Simulation summary

* Bi2Mg4O9 (P-3c1), Bi on Mg's site, site 4d at 1/3 2/3 0.02, in equilibrium with the phases into which the crystal would decompose: r2SCAN with HSE06 band edges (remark: further charges may be stable) formation energy with Fermi level in mid gap -0.18 eV
* TaS2/AlGaN2 (0001) metal-semiconductor junction: r2SCAN with HSE06 band edges (remark: this method failed its lab check) electron barrier 0.42 eV, hole barrier 3.77 eV
* Nb5W2 (I4/mmm): r2SCAN meta-GGA lowest plasmon 11.55 eV
* BaAuSn2As (Cmcm): r2SCAN+rVV10 field gradient Vzz (Au) 15.0 ×10²¹ V/m², field gradient's asymmetry (Au) 0.61
* potassium thorium bromide (K2ThBr8) (C2/m): r2SCAN+rVV10 shifted to the HSE06 gap Abbe number 12
* zinc bromide (I4_1/acd), substitutional O on the Br site (OBr), crystallographic site 16d, x/a = 0, y/b = 0.25, z/c = 0.0: r2SCAN+rVV10 with HSE06 band edges transition level above valence band (+1/0) 0.47 eV, transition level below conduction band (+1/0) 4.04 eV
* SrMgAu2Si2 (P-3m1): r2SCAN meta-GGA field gradient Vzz (Au) 29.6 ×10²¹ V/m², field gradient's asymmetry (Au) 0.00, quadrupole coupling size (Au) 392 MHz, highest NQR line (Au) 196 MHz
* rhombohedral perovskite lanthanum aluminate, H–vacancy defect pair (H_i–Vac_O): HSE06 hybrid DFT net spin moment (charge +3) 0 μB
* strontium palladium nitride (Sr6PdN) (C2/m): r2SCAN+rVV10 states at the Fermi level per eV per atom of its element (Sr 4d) 0.55, states at the Fermi level per eV per atom of its element (Pd 4d) 0.035, states at the Fermi level per eV per atom of its element (N 2p) 0.15
* BaZn(BO3)F (P-6), substitutional Cl on the O site (ClO), in the growth environment that most promotes this defect: r2SCAN with HSE06 band edges formation energy with Fermi level at valence band top (charge +1) -0.23 eV
* hexagonal BaTiO3 (P63/mmc), La on Ba's site, site 2b at 0 0 0.25: r2SCAN with HSE06 band edges (remark: further charges may be stable; The perfect crystal gains by a distortion that a defect or a carrier set off in another calculation, so it is probably unstable at 0 K, and these numbers are for the undistorted form) transition level above valence band (+1/0) 3.31 eV
* Hg2Co2SF6 (Fd-3m): r2SCAN+U field gradient Vzz (Hg) -52.6 ×10²¹ V/m², field gradient's asymmetry (Hg) 0.00, quadrupole coupling size (Hg) 492 MHz, highest NQR line (Hg) 246 MHz
* 2H-aluminum nitride: r2SCAN meta-GGA strongest Raman line efficiency 37 ×10⁻⁹ per cm per sr, total Raman efficiency 81 ×10⁻⁹ per cm per sr
* SrCa2GeN (P4/mmm): r2SCAN meta-GGA universal anisotropy index 0.13
* SrAg2GeSe2S2 (C2): r2SCAN meta-GGA rms displacement along one axis at 0 K (Ag) 0.054 Å, rms displacement along one axis at 0 K (Sr) 0.053 Å, rms displacement along one axis at 0 K (Ge) 0.042 Å, rms displacement along one axis at 0 K (Se) 0.047 Å, rms displacement along one axis at 0 K (S) 0.057 Å
* Ir2InSi (P2/m): r2SCAN meta-GGA field gradient Vzz (Ir) 6.31 ×10²¹ V/m², field gradient's asymmetry (Ir) 0.50, quadrupole coupling size (Ir) 125 MHz, highest NQR line (Ir) 64.8 MHz
* yttrium rhodium iridium boride (Y2Rh2Ir3B4) (Fmmm): r2SCAN meta-GGA field gradient's asymmetry (Rh) 0.42
* t-barium tetrafluorostannate, substitutional In on the Sn site (InSn), in the growth environment that most promotes this defect: r2SCAN+rVV10 with HSE06 band edges formation energy with Fermi level in mid gap 0.52 eV
* Ba2SrAu6 (P6/mmm), 197Au Mössbauer spectrum: r2SCAN meta-GGA quadrupole splitting (Au) 2.85 mm/s, field gradient Vzz (Au) 26.8 ×10²¹ V/m², field gradient's asymmetry (Au) 0.12
* Ca2RhIrSn4 intermetallic (Amm2), recoil-free γ-ray resonance absorption by iridium-193: r2SCAN meta-GGA quadrupole splitting (Ir) -1.59 mm/s, field gradient Vzz (Ir) -9.81 ×10²¹ V/m², field gradient's asymmetry (Ir) 0.58
* PaSe4Br6 (P-1): HSE06 hybrid DFT theoretical band gap 1.17 eV
* magnesium zinc iridium oxide (Mg2ZnIrO6) (R3): r2SCAN meta-GGA magnetic moment 0.00 μB per atom
* barium magnesium disilicate (C2/c), Si antisite on the Mg site (SiMg), in the growth environment that most promotes this defect: r2SCAN with HSE06 band edges (remark: further charges may be stable) formation energy with Fermi level in mid gap -0.99 eV
* Ca5Au3 intermetallic (P6_3/mcm), recoil-free γ-ray resonance absorption by gold-197: r2SCAN meta-GGA quadrupole splitting (Au) 0.82 mm/s, field gradient Vzz (Au) 7.71 ×10²¹ V/m², field gradient's asymmetry (Au) 0.19